Q: What does r2SCAN+D4 give for Bi3LuO6 in R3, no. 146?
A: The energy of formation is -1.91 eV/atom.

Q: What does r2SCAN+rVV10 give for In5HgNi6 in Pmmm, no. 47?
A: The energy of formation is -0.15 eV/atom.

Q: What does r2SCAN meta-GGA give for CuNa2KO2 in I4mm, no. 107?
A: The energy of formation is -1.23 eV/atom.

Task: estimate the r2SCAN meta-GGA result for Cu2Ca in P6/mmm, no. 191.
Answer: energy of formation -0.07 eV/atom

Q: What does r2SCAN meta-GGA give for PbOs2O4N2 in C2/m?
A: The energy of formation is -0.57 eV/atom.

Q: What does r2SCAN+rVV10 give for GaAg3Br4 in Pm-3m, no. 221?
A: The energy of formation is -0.41 eV/atom.

Task: estimate the r2SCAN meta-GGA result for LiEr2Pd6 in Fm-3m.
Answer: energy of formation -0.80 eV/atom

Q: What does r2SCAN+rVV10 give for HfAs2 in Pnma, no. 62?
A: The energy of formation is -0.88 eV/atom.

Q: What does r2SCAN meta-GGA give for Zr6N in P-31m, no. 162?
A: The energy of formation is -0.57 eV/atom.

Task: estimate the GGA-PBEsol result for PtNa3H4 in Pmmm, no. 47.
Answer: energy of formation -0.30 eV/atom

Q: What does r2SCAN+rVV10 give for CaB2C6 in P6/mmm, no. 191?
A: The energy of formation is -0.21 eV/atom.

Q: What does r2SCAN+rVV10 give for TiTl2O3 in Pnma, no. 62?
A: The energy of formation is -2.08 eV/atom.

Task: estimate the r2SCAN meta-GGA result for NbMgN2 in P63/mmc, no. 194.
Answer: energy of formation -1.26 eV/atom

Q: What does r2SCAN meta-GGA give for MgRh4Al3 in Im-3m?
A: The energy of formation is -1.05 eV/atom.

Q: What does r2SCAN+D4 give for HfSe3 in P21/m, no. 11?
A: The energy of formation is -1.17 eV/atom.

Q: What does r2SCAN meta-GGA give for CsAu2F7 in P1?
A: The energy of formation is -1.62 eV/atom.

Task: estimate the r2SCAN+rVV10 result for NaAsF6 in Pn-3, no. 201.
Answer: energy of formation -2.61 eV/atom

Q: What does r2SCAN+rVV10 give for KZr3AsS4 in Pmma?
A: The energy of formation is -1.69 eV/atom.

Task: estimate the r2SCAN+rVV10 result for BaLiBr3 in Cmcm, no. 63.
Answer: energy of formation -2.21 eV/atom

Task: estimate the r2SCAN meta-GGA result for TlAsSe2 in Cm, no. 8.
Answer: energy of formation -0.24 eV/atom

Task: estimate the r2SCAN+rVV10 result for AgScSe2 in Fd-3m.
Answer: energy of formation -1.25 eV/atom

Task: estimate the r2SCAN meta-GGA result for Ni3Hf3Sb4 in I-43d, no. 220.
Answer: energy of formation -0.60 eV/atom

Q: What does r2SCAN meta-GGA give for LiSrWN3 in Pna21?
A: The energy of formation is -0.99 eV/atom.

Q: What does r2SCAN meta-GGA give for ZnPd5Mg2B2 in P4/mbm, no. 127?
A: The energy of formation is -0.47 eV/atom.

Q: What does r2SCAN+rVV10 give for RhRbSe2 in R-3m, no. 166?
A: The energy of formation is -0.85 eV/atom.

Task: estimate the r2SCAN+rVV10 result for Bi8Pt5I3 in C2/m, no. 12.
Answer: energy of formation -0.30 eV/atom

Task: estimate the r2SCAN+rVV10 result for Ho2SeS2 in Immm, no. 71.
Answer: energy of formation -2.34 eV/atom

Task: estimate the GGA-PBE result for TcBe3 in Pm-3m.
Answer: energy of formation -0.25 eV/atom

Task: estimate the r2SCAN+rVV10 result for CsSiPTe in P-1, no. 2.
Answer: energy of formation -0.56 eV/atom

Q: What does r2SCAN+rVV10 give for SnBi2Te4 in R-3m, no. 166?
A: The energy of formation is -0.28 eV/atom.
As measured, it has a formation enthalpy of -170.5 kJ/mol, or -0.2524 eV/atom (298 K, EMF).

Q: What does r2SCAN+rVV10 give for Mo3Ba2Sb3 in P-6m2, no. 187?
A: The energy of formation is -0.60 eV/atom.

Q: What does r2SCAN meta-GGA give for GeTaN3 in Cc, no. 9?
A: The energy of formation is -0.51 eV/atom.